First-principles data

compound  symmetry  method  result
Pd10Au11Sn3  P4mm  r2SCAN meta-GGA  formation energy -0.24 eV/atom
TiCo4Si2  P4_2/mnm  r2SCAN meta-GGA  nearest neighbours (Co–Si) 2.27 Å; nearest neighbours (Ti–Si) 2.72 Å
LiY2MoO6  P2_1/c  HSE06 hybrid DFT  computed least direct gap 1.85 eV
Cs2TlCa2Cl7  I4/mmm  r²SCAN + spin-orbit coupling  valence spin splitting 0.00 meV; valence spin splitting coefficient α 0.00 eV Å; conduction spin splitting 0.00 meV; conduction spin splitting coefficient α 0.00 eV Å
MgFeTiO4  P4_122  r²SCAN+U  distance to the next valence band of its spin 0.00 eV
Hf2TiS6  C2/m  r²SCAN+rVV10  computed least direct gap 0.73 eV; computed band gap with spin-orbit coupling 0.69 eV
La3IrAl3Sn2  P-62m  r2SCAN meta-GGA  electrons per atom (filled shells, Al 3p) 2.0; band centre from the Fermi level (filled shells, Al 3p) -3.11 eV; electrons per atom (filled shells, Sn 5s) 1.3; band centre from the Fermi level (filled shells, Sn 5s) -7.50 eV; electrons per atom (filled shells, Sn 5p) 2.8; band centre from the Fermi level (filled shells, Sn 5p) -2.18 eV
C3H6Cl4CuN2O  P2_1/c  r²SCAN+rVV10  elastic constant (C11) 37.8 GPa; elastic constant (C12) 19.9 GPa; elastic constant (C13) 8.5 GPa; elastic constant (C22) 24.8 GPa; elastic constant (C23) 11.3 GPa; elastic constant (C33) 27.0 GPa
Nb3InB2  P63/mmc  r2SCAN meta-GGA  plasma frequency 2.64 eV; rms Fermi velocity 3.24 ×10⁵ m/s; resistivity times mean free path 27.4 ×10⁻¹⁶ Ω m²; lowest plasma frequency 2.23 eV; highest plasma frequency 2.82 eV; resistivity times mean free path along best axis 23.9 ×10⁻¹⁶ Ω m²
VSiO3  C2/c  HSE06 hybrid DFT  computed least direct gap 3.47 eV
Yb4Mn2Sn5  C2/m  r2SCAN meta-GGA  volume 25.3 Å³/atom
BaV2F7  P2_1/c  r²SCAN+U shifted to the HSE06 gap  computed onset above band gap 0.01 eV; onset of direct absorption at 10 per μm 1.04 eV; direct absorption at 589 nm 0.00 per μm; efficiency of an ideal solar cell 0.5 μm thick by direct absorption 18.1 %